Calculated properties

Ta₃Mo₂WB₆ (tantalum molybdenum tungsten boride) [C2, #5] by rev-vdW-DF2 (remark: doubtful: it includes the strain energy of another functional's geometry) => formation energy -0.65 eV atom⁻¹